{"formula": "gas-phase reaction CoCp(CO)2 + Si(OH)(OSiH3)3 → Co(OH)(CO)2 + Si(OSiH3)3(cyclo[CHCHCHCHCH])", "case": "second reactant: a molecular model of a lone silanol; surface modeled: silica", "xc": "ωB97X-D3(BJ)", "Co-C distance (reacting bond in the first reactant) [Å]": 2.06, "Co-C Mayer bond order (reacting bond in the first reactant)": 2.08, "Hirshfeld charge on the Co in the first reactant [e]": 0.00, "Si-O distance (reacting bond in the second reactant) [Å]": 1.63, "Si-O Mayer bond order (reacting bond in the second reactant)": 1.34, "Hirshfeld charge on the Si at the reaction site in the second reactant [e]": 0.61}
{"formula": "the product complex of the gas-phase protolysis Co(CH2CHCH2)(CO)3 + HN(CH3)2 → Co(N(CH3)2)(CO)3 + CH3CHCH2", "case": "singlet", "xc": "ωB97X-V", "Co-C distance (bond that the reaction breaks) [Å]": 2.13, "Co-C Mayer bond order (bond that the reaction breaks)": 1.08, "H-N distance (bond that the reaction breaks) [Å]": 4.31, "H-N Mayer bond order (bond that the reaction breaks)": 0.00, "Co-N distance (bond that the reaction forms) [Å]": 1.98, "Co-N Mayer bond order (bond that the reaction forms)": 0.76}